H₃PO₄-assisted hydrolysis of the Si–N bond in the silicon nitride cluster model SiF₃-NHSiF₃ in aqueous solution, explicit solvation by 3 further H2O, 1 mol dm⁻³ etchant, by an associative mechanism by r²SCAN-D4/SMD//B3LYP-D4 (remark: this method missed its lab check) => G(reactant complex) − G(separated reactants) at 25 °C 13.3 kJ/mol, ΔG for forming the first intermediate, an adduct, from the separate reactants at 25 °C -10.1 kJ/mol, free energy of the second transition state (Si–O bond formation and hydrogen transfer) with respect to the isolated reactants at 25 °C 25.8 kJ/mol, free energy of intermediate 2 (an adduct) with respect to the isolated reactants at 25 °C 2.8 kJ/mol, free energy of the third transition state (2 hydrogen transfers) relative to the isolated reactants at 25 °C 19.3 kJ/mol, relative free energy ΔG of the adduct INT3 at 25 °C with the separated reactants as reference -19.9 kJ/mol
breaking of the Zr-O bond in a cluster model of ZrO₂, Zr(OH)₃-OZr(OH)₃, on reaction with HF in the aqueous phase, no additional explicit waters, 1 M etchant, path with the incoming group binding the metal first by LC-ωPBE-D3(BJ)/SMD//B3LYP-D4 (remark: this method missed its lab check; includes the metal's uptake of water; the metal may hold too few waters; forms with a further bridge, which can be much lower, were left out) => G(reactant complex) − G(separated reactants) at 25 °C -17.2 kJ/mol, ΔG‡(TS1) vs. separated reactants (Zr–F formation + H transfer, 25 °C) -12.4 kJ/mol, ΔG for forming the first intermediate, with the bond unbroken and a new non-water ligand on the metal, from the separate reactants at 25 °C -76.3 kJ/mol, relative Gibbs energy of TS2 (hydrogen transfer, 25 °C, separated reactants as zero) -15.8 kJ/mol, ΔG(IM2) relative to isolated reactants (bond unbroken, new metal-bound group other than H₂O, T = 25 °C) -59.3 kJ/mol, Gibbs energy ΔG of the Zr–O bond-breaking transition state TS3 at 25 °C referenced to infinitely separated reactants -23.1 kJ/mol
the aqueous cleavage of the Si-H bond of SiH(SiH3)(OH)-H (a cluster model of silicon) by OH⁻, 3 further explicit waters, etchant at 1 mol/L, associative path by DLPNO-CCSD(T)/CBS//B3LYP-D4 plus ωB97M-V/SMD solvation (remark: this method missed its lab check) => G(reactant complex) − G(separated reactants) at 25 °C -14.2 kJ/mol, G(TS1) − G(separated reactants) for Si–O formation at 25 °C 41.5 kJ/mol, ΔG for forming the first intermediate, an adduct, from the separate reactants at 25 °C 18.3 kJ/mol, Gibbs free energy change ΔG on going from the separated reactants to the second TS (Si–H scission) at 25 °C 46.4 kJ/mol, second-intermediate free energy referenced to the free reactants (bond broken, entering group bonded to the centre, 25 °C) 22.7 kJ/mol, free energy of the product complex with respect to the isolated reactants at 25 °C -85.4 kJ/mol
the aqueous cleavage of the Sc-O bond of ScCl2(H2O)-OSc(OH)2(H2O) (a cluster model of Sc2O3) by HF, 3 further explicit waters, etchant at 1 mol/L, a path on which the metal first binds the new group by ωB97M-V/C-PCM//B3LYP-D4 (remark: this method missed its lab check; includes the metal's uptake of water; the metal may hold too few waters; forms with a further bridge, which can be much lower, were left out) => G(reactant complex) − G(separated reactants) at 25 °C -128.8 kJ/mol, G(TS1) − G(separated reactants) for Sc–F formation at 25 °C -110.6 kJ/mol, relative free energy of the pre-cleavage intermediate carrying a new non-aqua ligand on the metal (25 °C, sum of isolated reactants set to zero) -196.3 kJ/mol, Gibbs free energy change ΔG on going from the separated reactants to the second TS (Sc–O scission) at 25 °C -132.0 kJ/mol, free energy of the product complex with respect to the isolated reactants at 25 °C -151.4 kJ/mol
aqueous-phase Si–H bond breaking induced by F⁻ in the Si(SiH₃)₃–H cluster representing Si, explicit solvation by 4 further H2O, 1 mol dm⁻³ etchant, by an associative mechanism by PBE0-D3(BJ)/SMD//B3LYP-D4 (remark: this method missed its lab check) => G(reactant complex) − G(separated reactants) at 25 °C 32.4 kJ/mol, G(TS1) − G(separated reactants) for Si–F formation at 25 °C 65.6 kJ/mol, ΔG_IM relative to the sum of the isolated reactants (adduct intermediate, T = 25 °C) 59.5 kJ/mol, free energy of the second transition state (Si–H bond breaking and hydrogen transfer) with respect to the isolated reactants at 25 °C 121.8 kJ/mol, free energy of the product complex with respect to the isolated reactants at 25 °C 19.4 kJ/mol
the aqueous cleavage of the Si-O bond of Si(CH3)2(OH)-OSi(OH)3 (a cluster model of a low-k organosilicate) by F⁻ with NH4⁺, 3 further explicit waters, etchant at 1 mol/L, its parts already together, associative path by PBE0-D3(BJ)/SMD//B3LYP-D4 (remark: this method missed its lab check) => G(reactant complex) − G(separated reactants) at 25 °C -2.6 kJ/mol, G(TS1) − G(separated reactants) for Si–F formation at 25 °C 71.8 kJ/mol, ΔG_IM relative to the sum of the isolated reactants (adduct intermediate, T = 25 °C) 52.7 kJ/mol, G(TS2) − G(separated reactants) for Si–O bond breaking with H transfer at 25 °C 68.0 kJ/mol, free energy of the product complex with respect to the isolated reactants at 25 °C 23.2 kJ/mol
the aqueous cleavage of the Al-N bond of Al(OH)2(H2O)-NHAl(OH)2(H2O) (a cluster model of AlN) by two HF, 3 further explicit waters, etchant at 1 mol/L, its parts already together, a path on which the metal first binds the new group by r²SCAN-D4/SMD//B3LYP-D4 (remark: this method missed its lab check; includes the metal's uptake of water; the metal may hold too few waters; forms with a further bridge, which can be much lower, were left out) => G(reactant complex) − G(separated reactants) at 25 °C -48.1 kJ/mol, G(TS1) − G(separated reactants) for Al–F formation at 25 °C -30.8 kJ/mol, ΔG for forming the first intermediate, with the bond unbroken and a new non-water ligand on the metal, from the separate reactants at 25 °C -84.2 kJ/mol, Gibbs free energy of TS2 (Al–F bond formation) relative to the separated reactants at 25 °C -48.6 kJ/mol, free energy of the product complex with respect to the isolated reactants at 25 °C -146.2 kJ/mol
water-only wet etch step on an oxidized Ge nitride surface (cluster GeF₃-NHGe(OH)₃, Ge-N bond hydrolyzed), associative mechanism, in pure water, 3 extra water molecules treated explicitly by r²SCAN-D4/SMD//B3LYP-D4 (remark: this method missed its lab check) => G(reactant complex) − G(separated reactants) at 25 °C 5.0 kJ/mol, ΔG for forming the first intermediate, an adduct, from the separate reactants at 25 °C -25.0 kJ/mol, free energy of intermediate 2 (an adduct) with respect to the isolated reactants at 25 °C -38.1 kJ/mol, TS3 free energy referenced to the free reactants (H transfer, 25 °C) -37.6 kJ/mol, relative free energy ΔG of the adduct INT3 at 25 °C with the separated reactants as reference -47.9 kJ/mol, Gibbs energy change from the isolated reactants to the fourth transition state (germanium–oxygen bond formation) at 25 °C -34.7 kJ/mol
aqueous oxidation of the Si-Sb bond of SiH2(OH)-SbH2 (a cluster model of antimony-doped silicon) by peracetic acid with HF, 3 extra waters included explicitly, relative to the preassociated etchant at 1 M, single-step oxidation path by LC-ωPBE-D3(BJ)/SMD//B3LYP-D4 (remark: this method missed its lab check) => G(reactant complex) − G(separated reactants) at 25 °C 15.9 kJ/mol, Gibbs free energy of activation from the separated reactants, Si–O and Sb–O forming, Si–Sb and O–O breaking, 5 H transferred, T = 25 °C 73.2 kJ/mol, free energy of the product complex with respect to the isolated reactants at 25 °C -432.2 kJ/mol
aqueous cleavage of the Si-H bond of Si(OH)-H on an edge of a ten-atom cage cut from silicon and capped with H, as on a (100) face (a cluster model of silicon) by HF2⁻ with NH4⁺, 3 additional explicit water molecules, 1 M preassociated etchant, direct pathway without adduct formation by PBE0-D3(BJ)/SMD//B3LYP-D4 (remark: this method missed its lab check) => G(reactant complex) − G(separated reactants) at 25 °C 17.4 kJ/mol, Gibbs energy of activation Δ‡G from separated reactants (silicon–fluorine bond formation, silicon–hydrogen bond cleavage and 2 hydrogen transfers, T = 25 °C) 88.9 kJ/mol, free energy of the product complex with respect to the isolated reactants at 25 °C -57.3 kJ/mol
Si nitride Si-N scission by H₃PO₄ (Si(OH)₃-NH₂ cluster, aqueous phase), no added explicit waters, c(etchant) = 1 mol dm⁻³, via an associative pathway by ωB97M-V/C-PCM//B3LYP-D4 (remark: this method missed its lab check) => G(reactant complex) − G(separated reactants) at 25 °C -11.4 kJ/mol, G(TS1) − G(separated reactants) for Si–O formation at 25 °C -3.7 kJ/mol, ΔG_IM relative to the sum of the isolated reactants (adduct intermediate, T = 25 °C) -41.1 kJ/mol, Gibbs free energy change ΔG on going from the separated reactants to the second TS (Si–N scission) at 25 °C -26.4 kJ/mol, free energy of the product complex with respect to the isolated reactants at 25 °C -79.1 kJ/mol
HF₂⁻-induced Si–Si cleavage of Si(SiH₃)F₂-SiH₃ in water (cluster model for Si), explicit solvation by 4 further H2O, 1 mol dm⁻³ etchant, by an associative mechanism by PBE0-D3(BJ)/SMD//B3LYP-D4 (remark: this method missed its lab check) => G(reactant complex) − G(separated reactants) at 25 °C 23.4 kJ/mol, ΔG for forming the first intermediate, an adduct, from the separate reactants at 25 °C 1.1 kJ/mol, free energy of the second transition state (Si–F bond formation and hydrogen transfer) with respect to the isolated reactants at 25 °C 36.2 kJ/mol, free energy of intermediate 2 (an adduct) with respect to the isolated reactants at 25 °C 22.6 kJ/mol, ΔG_TS3 relative to the separated reactants, Si-Si cleavage, 25 °C 58.8 kJ/mol, Gibbs free energy change ΔG from the free reactants to the 3rd intermediate (bond broken, central atom bearing a new group) at 25 °C 29.3 kJ/mol
aqueous cleavage of the Si-O bond of Si((CH2)3NH2)(OH)2-OSiH3 (a cluster model of a low-k film or a silane's monolayer) by water (helped by H3PO4), explicit solvation by 3 further H2O, 1 mol dm⁻³ etchant, by an associative mechanism by PBE0-D3(BJ)/SMD//B3LYP-D4 (remark: this method missed its lab check) => G(reactant complex) − G(separated reactants) at 25 °C -30.5 kJ/mol, ΔG_IM relative to the sum of the isolated reactants (adduct intermediate, T = 25 °C) 34.7 kJ/mol, G(TS2) − G(separated reactants) for Si–O bond breaking with H transfer at 25 °C 40.9 kJ/mol, free energy of the product complex with respect to the isolated reactants at 25 °C -21.2 kJ/mol
aqueous cleavage of the Si-N bond of SiCl(OH)2-NHSiH3 (a cluster model of nitride with leftover Cl) by HF with H3PO4, microsolvated by 3 additional H2O, c(preassociated etchant) = 1 mol/L, associative path by LC-ωPBE-D3(BJ)/SMD//B3LYP-D4 (remark: this method missed its lab check) => G(reactant complex) − G(separated reactants) at 25 °C 14.6 kJ/mol, ΔG for forming the first intermediate, an adduct, from the separate reactants at 25 °C 46.3 kJ/mol, free energy of intermediate 2 (an adduct) with respect to the isolated reactants at 25 °C 13.2 kJ/mol, free energy of TS3 with respect to the isolated reactants at 25 °C for Si–F bond formation with 2 hydrogen transfers 45.3 kJ/mol, relative free energy ΔG of the adduct INT3 at 25 °C with the separated reactants as reference -17.3 kJ/mol, Gibbs free energy of the fourth transition state (Si-O bond cleavage) relative to the separated reactants at 25 °C 27.8 kJ/mol
aqueous-phase scission of the germanium–oxygen bond in Ge(OGeH₃)₂(OH)-OGeH₃ (a molecular model for GeO₂) by H₂O₂ (whose oxygen–oxygen bond stays intact), explicit solvation by 3 further H2O, 1 mol dm⁻³ etchant, by an associative mechanism by PBE0-D3(BJ)/SMD//B3LYP-D4 (remark: this method missed its lab check) => G(reactant complex) − G(separated reactants) at 25 °C 13.9 kJ/mol, ΔG for forming the first intermediate, an adduct, from the separate reactants at 25 °C 63.6 kJ/mol, free energy of intermediate 2 (an adduct) with respect to the isolated reactants at 25 °C 44.9 kJ/mol, Gibbs energy ΔG of the Ge–O bond-breaking transition state TS3 at 25 °C referenced to infinitely separated reactants 51.4 kJ/mol, free energy of the product complex with respect to the isolated reactants at 25 °C 33.9 kJ/mol
Si-O bond-breaking step in wet etching of Sn silicate by aqueous HF₂⁻ (cluster model SiF₃-OSn(OH)₃), explicit solvation by 3 further H2O, 1 mol dm⁻³ etchant, by an associative mechanism by PBE0-D3(BJ)/SMD//B3LYP-D4 (remark: this method missed its lab check; includes the metal's uptake of water; the metal may hold too few waters; forms with a further bridge, which can be much lower, were left out) => G(reactant complex) − G(separated reactants) at 25 °C -41.6 kJ/mol, relative Gibbs free energy of TS1 (Si-F bond forming and 2 H transfers, 25 °C, separated reactants set to zero) -23.1 kJ/mol, ΔG for forming the first intermediate, an adduct, from the separate reactants at 25 °C -45.5 kJ/mol, G_rel of the 2nd TS (2 H transfers, T = 25 °C, zero at isolated reactants) -27.6 kJ/mol, free energy of intermediate 2 (an adduct) with respect to the isolated reactants at 25 °C -42.1 kJ/mol, G_rel of TS3 (Si–O formation + H transfer, 25 °C, zero at isolated reactants) -20.3 kJ/mol
the aqueous cleavage of the Si-Si bond of SiF3-SiF3 (a cluster model of silicon) by F⁻, 3 further explicit waters, etchant at 1 mol/L, associative path by ωB97M-V/C-PCM//B3LYP-D4 (remark: this method missed its lab check) => G(reactant complex) − G(separated reactants) at 25 °C 3.4 kJ/mol, ΔG for forming the first intermediate, an adduct, from the separate reactants at 25 °C -56.2 kJ/mol, Gibbs energy at 25 °C of the 2nd TS (Si–F bond formation, 3 hydrogen transfers) minus that of the separated reactants -36.3 kJ/mol, free energy of intermediate 2 (an adduct) with respect to the isolated reactants at 25 °C -84.7 kJ/mol, ΔG_TS3 relative to the separated reactants, Si-Si cleavage, 25 °C -38.6 kJ/mol, Gibbs free energy change ΔG from the free reactants to the 3rd intermediate (bond broken, central atom bearing a new group) at 25 °C -52.7 kJ/mol
oxidative attack of aqueous H₂O₂, accompanied by the F⁻ ion, on the Ge–Si bond of the SiGe model cluster Ge(SiH₃)₃-SiH₃, multi-step oxidation pathway, 3 extra explicit waters, 1 mol L⁻¹ pre-associated etchant by LC-ωPBE-D3(BJ)/SMD//B3LYP-D4 (remark: this method missed its lab check) => G(reactant complex) − G(separated reactants) at 25 °C 19.6 kJ/mol, G(TS1) − G(separated reactants) for Si–F formation at 25 °C 55.9 kJ/mol, G_rel (intermediate, scissile bond intact, 25 °C, zero at separated reactants) 42.2 kJ/mol, Gibbs energy of the second transition state relative to the separated reactants (Ge-O forms, Si-O forms, Ge-Si breaks and O-O breaks, 25 °C) 125.5 kJ/mol, free energy of the product complex with respect to the isolated reactants at 25 °C -363.1 kJ/mol
water-only wet etch step on an oxidized Ti nitride surface (cluster TiF₃-NHTi(OH)₃, Ti-N bond hydrolyzed), hydrolytic cleavage in neat water with 3 additional explicit waters by ωB97M-V/SMD//B3LYP-D4 (remark: this method missed its lab check; includes the metal's uptake of water; the metal may hold too few waters; forms with a further bridge, which can be much lower, were left out) => G(reactant complex) − G(separated reactants) at 25 °C -87.0 kJ/mol, free energy change from the separate reactants to the Ti-N bond-breaking transition state at 25 °C -56.6 kJ/mol, free energy of the product complex with respect to the isolated reactants at 25 °C -142.6 kJ/mol
cleavage by F⁻ with NH₄⁺ of the Si–N bond of Si(OSiH₃)(NH₂)₂–NHSiH₃, a silicon oxynitride cluster, in aqueous medium, microsolvated by 3 additional H2O, c(preassociated etchant) = 1 mol/L, associative path by r²SCAN-D4/SMD//B3LYP-D4 (remark: this method missed its lab check) => G(reactant complex) − G(separated reactants) at 25 °C 14.7 kJ/mol, G(TS1) − G(separated reactants) for Si–F formation at 25 °C 40.2 kJ/mol, ΔG for forming the first intermediate, an adduct, from the separate reactants at 25 °C 18.4 kJ/mol, relative Gibbs energy of TS2 (hydrogen transfer, 25 °C, separated reactants as zero) 34.4 kJ/mol, free energy of intermediate 2 (an adduct) with respect to the isolated reactants at 25 °C 20.8 kJ/mol, Gibbs energy ΔG of the Si–N bond-breaking transition state TS3 at 25 °C referenced to infinitely separated reactants 30.9 kJ/mol
HF-mediated Ge–O bond cleavage in Ge(GeH₃)(OH)₂–OGeH₃ in water, a cluster model of germanium's native oxide, explicit solvation by 3 further H2O, 1 mol dm⁻³ etchant, by an associative mechanism by ωB97M-V/C-PCM//B3LYP-D4 (remark: this method missed its lab check) => G(reactant complex) − G(separated reactants) at 25 °C 18.5 kJ/mol, G(TS1) − G(separated reactants) for Ge–F formation at 25 °C 59.2 kJ/mol, ΔG for forming the first intermediate, an adduct, from the separate reactants at 25 °C 13.0 kJ/mol, free energy of intermediate 2 (an adduct) with respect to the isolated reactants at 25 °C 44.8 kJ/mol, relative free energy ΔG of the adduct INT3 at 25 °C with the separated reactants as reference 12.1 kJ/mol, Gibbs free energy of the fourth transition state (Ge-O bond cleavage) relative to the separated reactants at 25 °C 15.8 kJ/mol
the aqueous cleavage of the Si-N bond of Si(CH3)3-NHSiH3 (a cluster model of SiCN) by water (helped by NH3), 3 further explicit waters, etchant at 1 mol/L, associative path by PBE0-D3(BJ)/SMD//B3LYP-D4 (remark: this method missed its lab check) => G(reactant complex) − G(separated reactants) at 25 °C 25.2 kJ/mol, G(TS1) − G(separated reactants) for Si–O formation at 25 °C 114.7 kJ/mol, ΔG_IM relative to the sum of the isolated reactants (adduct intermediate, T = 25 °C) 108.7 kJ/mol, free energy of the product complex with respect to the isolated reactants at 25 °C -9.8 kJ/mol
the aqueous cleavage of the Si-N bond of SiF3-N(SiH3)2 (a cluster model of silicon nitride) by OH⁻, 2 further explicit waters, etchant at 1 mol/L, associative path by ωB97M-V/SMD//B3LYP-D4 (remark: this method missed its lab check) => G(reactant complex) − G(separated reactants) at 25 °C 34.4 kJ/mol, ΔG_IM relative to the sum of the isolated reactants (adduct intermediate, T = 25 °C) -92.1 kJ/mol, G_rel of the second TS (Si–N bond rupture with 2 H transfers, 25 °C, isolated reactants = 0) -9.1 kJ/mol, free energy of the product complex with respect to the isolated reactants at 25 °C -108.8 kJ/mol
aqueous cleavage of the Si-Si bond of SiH(OSiH3)2-SiH3 (a cluster model of silicon's native oxide) by OH⁻ with N(CH3)4⁺, microsolvated by 3 additional H2O, c(preassociated etchant) = 1 mol/L, associative path by PBE0-D3(BJ)/SMD//B3LYP-D4 (remark: this method missed its lab check) => G(reactant complex) − G(separated reactants) at 25 °C 28.6 kJ/mol, ΔG‡(TS1) vs. separated reactants (Si–O formation + H transfer, 25 °C) 32.0 kJ/mol, ΔG for forming the first intermediate, an adduct, from the separate reactants at 25 °C -5.1 kJ/mol, relative Gibbs energy of TS2 (Si-Si cleavage, 25 °C, separated reactants = 0) 9.3 kJ/mol, second-intermediate free energy referenced to the free reactants (bond broken, entering group bonded to the centre, 25 °C) -18.1 kJ/mol, TS3 free energy referenced to the free reactants (H transfer, 25 °C) -19.8 kJ/mol
Si–O bond cleavage in Si(OSiH₃)₂(OH)-OH (SiO₂ cluster model) by HF with H₃PO₄ in aqueous solution, microsolvated by 3 additional H2O, c(preassociated etchant) = 1 mol/L, associative path by ωB97M-V/C-PCM//B3LYP-D4 (remark: this method missed its lab check) => G(reactant complex) − G(separated reactants) at 25 °C 42.7 kJ/mol, ΔG‡(TS1) vs. separated reactants (Si–F formation + H transfer, 25 °C) 66.9 kJ/mol, ΔG for forming the first intermediate, an adduct, from the separate reactants at 25 °C 44.5 kJ/mol, free energy of intermediate 2 (an adduct) with respect to the isolated reactants at 25 °C 38.2 kJ/mol, Gibbs energy ΔG of the Si–O bond-breaking transition state TS3 at 25 °C referenced to infinitely separated reactants 60.0 kJ/mol, free energy of the product complex with respect to the isolated reactants at 25 °C 5.8 kJ/mol
reaction of the silicon oxynitride model cluster Si(OH)₃-OSi(NH₂)₃ with HF in water to break the Si–O bond, explicit solvation by 3 further H2O, 1 mol dm⁻³ etchant, by an associative mechanism by LC-ωPBE-D3(BJ)/SMD//B3LYP-D4 (remark: this method missed its lab check) => G(reactant complex) − G(separated reactants) at 25 °C -18.4 kJ/mol, G(TS1) − G(separated reactants) for Si–F formation at 25 °C 20.3 kJ/mol, ΔG_IM relative to the sum of the isolated reactants (adduct intermediate, T = 25 °C) -4.6 kJ/mol, Gibbs free energy change ΔG on going from the separated reactants to the second TS (Si–O scission) at 25 °C 31.6 kJ/mol, free energy of the product complex with respect to the isolated reactants at 25 °C 3.9 kJ/mol
Si-O hydrolysis step in acidic wet etching of SiO₂ (modeled by the Si(OH)₂F-OSi(OH)₃ cluster) with aqueous H₃O⁺, explicit solvation by 6 further H2O, 1 mol dm⁻³ etchant, by an associative mechanism by r²SCAN-D4/SMD//B3LYP-D4 (remark: this method missed its lab check; probably too high, as the hydronium must stay beside the bond) => G(reactant complex) − G(separated reactants) at 25 °C 1.4 kJ/mol, ΔG‡(TS1) vs. separated reactants (Si–O formation + H transfer, 25 °C) 41.2 kJ/mol, ΔG for forming the first intermediate, an adduct, from the separate reactants at 25 °C 37.2 kJ/mol, relative Gibbs energy of TS2 (hydrogen transfer, 25 °C, separated reactants as zero) 44.7 kJ/mol, free energy of intermediate 2 (an adduct) with respect to the isolated reactants at 25 °C 46.9 kJ/mol, Gibbs energy ΔG of the Si–O bond-breaking transition state TS3 at 25 °C referenced to infinitely separated reactants 52.1 kJ/mol
breaking of the Si-O bond in a cluster model of SiGe, Si(GeH₃)₃-OH, on reaction with H₃PO₄ in the aqueous phase, with 3 extra water molecules treated explicitly, 1 mol L⁻¹ etchant, direct pathway involving no adduct by LC-ωPBE-D3(BJ)/SMD//B3LYP-D4 (remark: this method missed its lab check) => G(reactant complex) − G(separated reactants) at 25 °C 20.0 kJ/mol, ΔG_TS (relative to separated reactants, Si-O formation, Si-O cleavage, H transfer, T = 25 °C) 63.6 kJ/mol, free energy of the product complex with respect to the isolated reactants at 25 °C 5.7 kJ/mol
aqueous cleavage of the Si-O bond of Si(OSi(OH)3)F2-OSi(OH)3 (a cluster model of SiO2) by H3PO4, explicit solvation by 3 further H2O, 1 mol dm⁻³ etchant, by an associative mechanism by PBE0-D3(BJ)/SMD//B3LYP-D4 (remark: this method missed its lab check) => G(reactant complex) − G(separated reactants) at 25 °C 11.6 kJ/mol, ΔG_IM relative to the sum of the isolated reactants (adduct intermediate, T = 25 °C) 7.5 kJ/mol
Si–O bond cleavage in water of the SiON model cluster Si(NH₂)₂(OH)–OSiH₃ by two equivalents of HF, microsolvated by 3 additional H2O, c(preassociated etchant) = 1 mol/L, associative path by r²SCAN-D4/SMD//B3LYP-D4 (remark: this method missed its lab check) => G(reactant complex) − G(separated reactants) at 25 °C -15.7 kJ/mol, ΔG‡(TS1) vs. separated reactants (Si–F formation + H transfer, 25 °C) 6.6 kJ/mol, ΔG for forming the first intermediate, an adduct, from the separate reactants at 25 °C -50.2 kJ/mol, G_rel of the 2nd TS (2 H transfers, T = 25 °C, zero at isolated reactants) -48.6 kJ/mol, free energy of intermediate 2 (an adduct) with respect to the isolated reactants at 25 °C -79.9 kJ/mol, G_rel of TS3 (Si–O formation + H transfer, 25 °C, zero at isolated reactants) -35.2 kJ/mol
oxidation of Si(SiH₃)₃-SiH₃ (a cluster analogue of silicon) at its Si-Si linkage by H₂O₂ plus NH₃ in aqueous media, multi-step oxidation pathway, 3 extra explicit waters, 1 mol L⁻¹ pre-associated etchant by PBE0-D3(BJ)/SMD//B3LYP-D4 (remark: this method missed its lab check) => G(reactant complex) − G(separated reactants) at 25 °C 26.3 kJ/mol, G_rel (intermediate, scissile bond intact, 25 °C, zero at separated reactants) 55.6 kJ/mol, G(TS2) − G(separated reactants) at 25 °C (TS2: Si–O formation, Si–Si and O–O cleavage) 68.6 kJ/mol, free energy of the product complex with respect to the isolated reactants at 25 °C -424.2 kJ/mol
breaking of the Si-N bond in a cluster model of SiCN, SiF₃-NHSi(CH₃)₃, on reaction with H₃PO₄ in the aqueous phase, explicit solvation by 3 further H2O, 1 mol dm⁻³ etchant, by an associative mechanism by ωB97M-V/SMD//B3LYP-D4 (remark: this method missed its lab check) => G(reactant complex) − G(separated reactants) at 25 °C 32.8 kJ/mol, ΔG for forming the first intermediate, an adduct, from the separate reactants at 25 °C 12.5 kJ/mol, relative Gibbs energy of TS2 (hydrogen transfer, 25 °C, separated reactants as zero) 21.7 kJ/mol, free energy of intermediate 2 (an adduct) with respect to the isolated reactants at 25 °C -12.6 kJ/mol, Gibbs free energy of TS3 (Si-O bond formation) relative to the separated reactants at 25 °C 4.5 kJ/mol, relative free energy ΔG of the adduct INT3 at 25 °C with the separated reactants as reference -36.5 kJ/mol